Computed values

As measured, undoped Ga2S3 (Cc) has a band gap of 3.2 eV.
Task: estimate the HSE result for Ge substituting for Ga in Ga2S3 (I41md) (1 in 16).
Answer: computed largest spacing between adjacent energy levels near the Fermi level 1.633 eV, computed E_LUMO − E_HOMO 0.991 eV, net magnetic moment of the simulation cell (spin only) 1 μB and largest local magnetic moment (spin contribution) 0.190 μB

Q: What does GGA-PBEsol give for a Ta atom occupying a Hf lattice site (TaHf) (3-fold site) in Hf4BiAsP2 (P-6m2, hexagonal) (1-in-16 replacement)?
A: The substitution energy E_sub is 1.22 eV.